Simulation summary

| Compound | Space group | System | Theory | Result | experimental value |
|---|---|---|---|---|---|
| Ba2Sr3(BO3)3Cl | Pnma | - | r²SCAN | ΔE$_f$ -3.02 eV per atom | - |
| Ni$_2$AlZr$_2$N$_5$ | Pm, no. 6 | - | r²SCAN | mean atomic volume 13.2 A^3/atom | - |
| LiB2H7 | C2 | - | r²SCAN | mean atomic volume 9.0 A^3/atom | - |
| ZnGa$_2$S$_4$ | Imma, no. 74 | (0 0 1)-oriented surface | r²SCAN | surface energy γ 0.22 J m⁻² | - |
| MgSiF6 | P-31c | - | r²SCAN | K$_0$ 79 GPa | - |
| W2MnCoB2 | Pmn21 | - | r²SCAN | energy of the lowest non-altermagnetic order relative to the lowest altermagnetic order -31.5 meV per magnetic atom | - |
| YCoSn | Pnma, no. 62 | - | r²SCAN | K$_0$ 78 GPa | - |
| RbRh2F6 | Fd-3m | - | GGA-PBEsol | K$_0$ 46 GPa | - |
| K2CaY2Te5 | R3m | - | r2SCAN+rVV10 | mass fraction released as Te in the first step 41.0 % | - |
| TaF | P4$_2$/m, no. 84 | - | r²SCAN | mean atomic volume 16.6 A^3/atom | - |
| PtGe$_3$ | R$\bar{3}$m, no. 166 | - | r²SCAN | density 8.46 g/cc; decomposition energy ΔE$_d$ (compound minus competing phases) 98 meV atom⁻¹; cohesive energy 4.49 eV per atom; DOS at E$_F$ 0.34 per eV per atom | - |
| LaMnAsTe | Pmmn, no. 59 | - | r2SCAN+rVV10 | density 5.99 g/cc; decomposition energy ΔE$_d$ (compound minus competing phases) 9 meV atom⁻¹; cohesive energy 4.58 eV per atom | - |
| TeO$_2$ | C2/c, no. 15 | - | r2SCAN+rVV10 | ΔE$_f$ -1.11 eV per atom | TeO2 (P41212): formation enthalpy = -77.1 kcal/mol (298 K) |
| PtAu$_2$MoO$_6$ | Pbcm, no. 57 | - | r²SCAN | density 8.79 g/cc; decomposition energy ΔE$_d$ (compound minus competing phases) 79 meV atom⁻¹; cohesive energy 4.48 eV per atom | - |
| GeWTe3 | P1 | - | r2SCAN+rVV10 | ΔE$_f$ -0.07 eV per atom | - |
| Ag4WO5 | C2/m | - | HSE | magnetic moment 0.00 μB per atom | - |
| Ag$_4$CdFe$_2$SnO$_8$ | C2/m, no. 12 | - | r²SCAN | calculated band-gap energy 0.79 eV | - |
| LaSc2NbS6 | P-1 | - | r2SCAN+rVV10 | density 3.71 g/cc; decomposition energy ΔE$_d$ (compound minus competing phases) 152 meV atom⁻¹; cohesive energy 5.76 eV per atom | - |
| Cr5Ge3C | P63/mcm | - | r²SCAN | magnetic moment 1.00 μB per atom | - |
| WMo$_2$O$_7$ | Pc, no. 7 | - | r2SCAN+rVV10 | mean atomic volume 11.5 A^3/atom | - |
| Ruddlesden–Popper Sr$_3$Fe$_2$O$_5$F$_2$ | - | - | HSE | ΔE$_f$ -2.74 eV per atom | - |
| Cu$_3$CdSbS$_5$ | P6$_3$/mmc, no. 194 | - | r2SCAN+rVV10 | calculated band-gap energy 0.00 eV | - |
| MnFeGe2 | Pmn21 | - | r²SCAN | mean atomic volume 14.4 A^3/atom | - |
| RhGe$_4$ | P3$_1$21, no. 152 | - | r²SCAN | logarithmic average phonon frequency ω$_{log}$ in r2SCAN 14.4 meV; London magnetic penetration depth of the defect-free crystal from r2SCAN 105 nm; ξ$_0$ (clean limit, r2SCAN) 135 nm; superconducting gap variation over the Fermi surface (r2SCAN) 32 %; twice the first moment of the Eliashberg function α²F(ω) in r2SCAN 174 meV² | - |
| Mg$_2$Rh$_2$O$_5$ | Pbam, no. 55 | - | r²SCAN | ΔE$_f$ -1.78 eV per atom | - |
| Cu$_5$InO$_4$ | P2$_1$/c, no. 14 | - | r²SCAN | ΔE$_f$ -0.78 eV per atom | - |
| HfW$_2$O$_6$ | Pnnm, no. 58 | - | r²SCAN | ΔE$_f$ -2.59 eV per atom | - |
| In2Ga4O9 | P-3c1 | - | evGW0 | calculated band-gap energy 4.37 eV | - |
| SnS$_3$ | P2$_1$/m, no. 11 | - | the RPA on formation and cohesion (on r2SCAN's orbitals) | RPA atomization energy per atom 3.24 eV per atom | - |
| Mg$_3$BiAs$_2$P | P3m1, no. 156 | no spin | r2SCAN+rVV10 | density 4.96 g/cc; cohesive energy 3.07 eV per atom; DOS at E$_F$ 0.08 per eV per atom | - |
| PdAuIn$_2$ | Cmcm, no. 63 | - | r2SCAN+rVV10 | magnetic moment 0.00 μB per atom | - |
| VCr$_2$Cu | P4/nmm, no. 129 | - | r²SCAN | ΔE$_f$ 0.10 eV per atom | - |